TlMgSbBr6 [P-31c]
functional: SCAN+rVV10
formation energy per atom: -1.22 eV/atom

ZnHg2CdTe4 [R3m]
functional: MACE-MPA-0 (machine-learned potential)
formation energy per atom: -0.33 eV/atom

W2Ni2S3Se5 [P3m1]
functional: r2SCAN+rVV10
formation energy per atom: -0.40 eV/atom

In4Pd6AgAu [P3m1]
functional: MACE-MPA-0 (machine-learned potential)
formation energy per atom: -0.39 eV/atom